Calculated properties

- 4H-CSi, silicon antisite on the carbon site next to a vanadium atom occupying a silicon lattice site, 4H polytype, charge +2, spin 1/2, on the hexagonal site of C and the hexagonal site of Si, about Cs symmetry, nucleus: Si with 3 C at 1.77 to 1.92 Å and 1 V at 2.17 Å, 2.17 Å from the atom with the most spin, mean of 3 alike: hybrid DFT (HSE06) (remark: the isotropic part lacks core polarization) weakest principal silicon-29 hyperfine coupling 38.3 MHz, intermediate-magnitude principal value of the ²⁹Si hyperfine tensor 40.8 MHz, ²⁹Si principal hyperfine coupling constant of largest magnitude 52.2 MHz